Calculated properties

LC-ωPBE predicts that BiTeI (P3m1) (on the r2SCAN+rVV10 structure) has a calculated smallest direct band-gap energy E_g,dir of 5.51 eV. As measured, BiTeI (P-3m1) has a band gap of 0.38 eV.
revPBE predicts that V2NaO4 (C2/c) has a calculated band-gap energy of 0.00 eV.